| formula | system | theory | remark | result |
|---|---|---|---|---|
| non-crystalline HfO2 with 6.7 surface OH groups per square nanometer | HfCl4 adsorbed on a full inhibitor layer of (dimethylamino)trimethylsilane (bound by SiMe3(NMe2) + H* → SiC3H9* + C2H7N; 2.5 per nm²), less one molecule per cell,, supercell area of 1.19 nm² | transition-state theory on HSE06-D3(BJ)//r2SCAN+rVV10 | not checked against measurements; one patch of a glass that a learned potential made; with estimated vibrations | Arrhenius parameter Ea of molecular desorption at 250 °C 2.70 eV; decadic logarithm of the molecular desorption rate constant in s⁻¹ at 150 °C -14.0; decadic logarithm of the molecular desorption rate constant in s⁻¹ at 250 °C -7.8; decadic logarithm of the molecular desorption rate constant in s⁻¹ at 350 °C -3.6 |
| bare amorphous Al2O3 | tetrakis(dimethylamido)hafnium adsorbed on a full inhibitor layer of (dimethylamino)trimethylsilane (bound by SiMe3(NMe2) → SiC4H12N* + CH3*; 0.9 per nm²), 1.11 nm² cell | transition-state theory on r2SCAN+rVV10 | not checked against measurements; one patch of a glass that a learned potential made; with estimated vibrations | Arrhenius parameter Ea of molecular desorption at 250 °C 0.98 eV; log10 of the pre-exponential for desorption of the adsorbed molecule without reaction, in s⁻¹, at 250 °C 19.1; decadic logarithm of the molecular desorption rate constant in s⁻¹ at 150 °C 7.4; decadic logarithm of the molecular desorption rate constant in s⁻¹ at 250 °C 9.6; decadic logarithm of the molecular desorption rate constant in s⁻¹ at 350 °C 11.1 |
| non-crystalline SiO2 with 4.1 surface OH groups per square nanometer | (1,3-cyclohexadiene)(p-cymene)ruthenium adsorbed on a full inhibitor layer of (dimethylamino)trimethylsilane (bound by SiMe3(NMe2) + H* → SiC3H9* + C2H7N; 2.8 per nm²), less one molecule per cell,, supercell area of 1.45 nm² | transition-state theory on r2SCAN+rVV10 | not checked against measurements; one patch of a glass that a learned potential made; the slab has a lower form; with estimated vibrations | Arrhenius parameter Ea of molecular desorption at 250 °C 0.79 eV; log10 of the pre-exponential for desorption of the adsorbed molecule without reaction, in s⁻¹, at 250 °C 18.9; decadic logarithm of the molecular desorption rate constant in s⁻¹ at 150 °C 9.5; decadic logarithm of the molecular desorption rate constant in s⁻¹ at 250 °C 11.3; decadic logarithm of the molecular desorption rate constant in s⁻¹ at 350 °C 12.5 |
| bare Ru(0001) surface | tetrakis(dimethylamido)hafnium adsorbed on a full inhibitor layer of thiophene (bound by thiophene → C4H4S*; 2.5 per nm²), supercell area of 1.57 nm² | transition-state theory on optB88-vdW//r2SCAN+rVV10 | not checked against measurements; with estimated vibrations | Arrhenius parameter Ea of molecular desorption at 250 °C 1.17 eV; decadic logarithm of the molecular desorption rate constant in s⁻¹ at 150 °C 9.6; decadic logarithm of the molecular desorption rate constant in s⁻¹ at 250 °C 12.3 |
| bare W(110) | (cyclopentadienyl)tris(dimethylamido)hafnium adsorbed on a full inhibitor layer of diethyl sulfide (bound by Et2S → C2H5S* + C2H5*; 2.7 per nm²), 1.48 nm² cell | transition-state theory on optB88-vdW//r2SCAN+rVV10 | not checked against measurements; with estimated vibrations | Arrhenius parameter Ea of molecular desorption at 250 °C 0.82 eV; decadic logarithm of the molecular desorption rate constant in s⁻¹ at 150 °C 9.3; decadic logarithm of the molecular desorption rate constant in s⁻¹ at 250 °C 11.2; decadic logarithm of the molecular desorption rate constant in s⁻¹ at 350 °C 12.4 |
| amorphous Si3N4 with 4.3 NH2 and 4.3 NH per nm² | Hf(NO3)4 adsorbed on a full inhibitor layer of acetylacetone (enol) (bound by Hacac + NH2* → C5H7O2* + NH3; 3.4 per nm²), less one molecule per cell,, 1.16 nm² cell | transition-state theory on rev-vdW-DF2//r2SCAN+rVV10 | not checked against measurements; one patch of a glass that a learned potential made; the slab has a lower form; with estimated vibrations | Arrhenius parameter Ea of molecular desorption at 250 °C 1.43 eV; decadic logarithm of the molecular desorption rate constant in s⁻¹ at 150 °C 3.5; decadic logarithm of the molecular desorption rate constant in s⁻¹ at 250 °C 6.8; decadic logarithm of the molecular desorption rate constant in s⁻¹ at 350 °C 9.0 |
| bare Mo(110) surface | MoO2Cl2 adsorbed on a full inhibitor layer of benzotriazole (bound by benzotriazole → C6H5N3*; 2.0 per nm²), supercell area of 1.54 nm² | transition-state theory on optB88-vdW//r2SCAN+rVV10 | not checked against measurements; with estimated vibrations | Arrhenius parameter Ea of molecular desorption at 400 °C 2.73 eV; decadic logarithm of the molecular desorption rate constant in s⁻¹ at 250 °C -8.2; decadic logarithm of the molecular desorption rate constant in s⁻¹ at 400 °C -2.3; decadic logarithm of the molecular desorption rate constant in s⁻¹ at 550 °C 1.4 |